First-principles data

At the DFT (PBE) level, FeSi-type cobalt monosilicide shows a lattice parameter a of 4.429 angstrom. As measured, it has a = 4.45 Å (cP8).